rhombohedral Pd₃Pt₂Ni₃ (R3m, no. 160), non-spin-polarized
functional: LDA
density of states within about 0.4 eV of the Fermi level: 1.966 states/eV per atom

monoclinic ScInC₃N₆ (Cm, no. 8)
functional: PBEsol
remark: doubtful
hole mass (harmonic mean over directions): 1.393 m_e

H4FeO2Br2 (C2/m), spins up-down-up-down
functional: LDA
net moment: 0.0 μB per atom

orthorhombic Nb₄ZrB₆ (Cmmm, no. 65)
functional: PET-OMat-S (machine-learned potential)
energy of formation: -0.8 eV per atom